Crystal; Space group; System; Functional; Remark; Result
scandium bismuth oxide (ScBi3O6); P21/c; (010)-oriented surface, 6.2 Å thick; r2SCAN+rVV10; -; electron affinity 3.16 eV
strontium rhodium nitride (Sr3RhN3); P63/m; -; r2SCAN+SOC; -; average DOS within approximately ±0.4 eV of the Fermi level 0.561 states/eV per atom
manganese iron germanide (MnFe6Ge6); P6/mmm; (10-11)-oriented surface, 11.3 Å thick; DFT (LDA); -; "average DOS within approximately ±0.2 eV of the Fermi level 0.985 states/eV per atom; degree of spin polarisation around EF -43.25 %; maximum atom-resolved spin moment 3.427 μB"
niobium telluride (Nb5Te4); I4/m; -; DFT-HSE06; -; computed band-gap energy 0.00 eV
intermetallic Ca3Zn11; Immm; -; DFT-r2SCAN; -; formation energy -0.27 eV/atom
lithium magnesium platinum antimonide (LiMgPtSb); F-43m; -; DFT-r2SCAN; -; atomic volume 17.0 Å3/atom
intermetallic MgYCu; P-62m; -; OFR2; -; average DOS within approximately ±0.4 eV of the Fermi level 0.830 states/eV per atom
intermetallic Ti3TaIn2; P4/mmm; -; PET-OMat-S (machine-learned potential); without LO-TO splitting; highest optical phonon frequency at Γ 241 cm^-1
indium aluminum arsenide (In2Al3As5); Cm; -; DFT-r2SCAN; -; formation energy -0.53 eV/atom
zirconium vanadium oxide (ZrVO4); P2/c; neutral missing O atom (3-fold site), pure-element reservoirs, 24-atom supercell; DFT-HSE06; doubtful: it includes the strain energy of another functional's geometry; formation energy 3.73 eV
Mo3Al2C; P4132; Ni substituting for Al, 1 in 8; DFT-PBEsol; -; average DOS within approximately ±0.4 eV of the Fermi level 0.614 states/eV per atom
KPtF6; R-3m; -; DFT-r2SCAN; -; atomic volume 14.7 Å3/atom